Crystal	Symmetry	Case	Theory	Remark	Phononic thermal conductivity κ_ph parallel to the crystallographic b axis at 300 K from the BTE with a machine learning potential (MLP) [W m⁻¹ K⁻¹]	c-axis phonon thermal conductivity κ_ph at T = 300 K (Boltzmann transport equation, MLFF) [W m⁻¹ K⁻¹]
CuCrTeO6	P42nm	temperature: 300	Boltzmann equation in PET-OMat, on a structure that the potential relaxed and DFT didn't	without scattering by electrons or spins	15.76	17.83
Na2Ni7O14	P-1	temperature: 300	Boltzmann equation in PET-OMat, on a structure that the potential relaxed and DFT didn't	without scattering by spins	2.02	3.19
ZnNiGeO4	P4122	temperature: 300	Boltzmann equation in PET-OMat, on a structure that the potential relaxed and DFT didn't	without scattering by spins	15.93	17.57
Gd4O4Se3	Cm	temperature: 300	Boltzmann equation in PET-OMat, on a structure that the potential relaxed and DFT didn't	without scattering by spins	8.58	2.44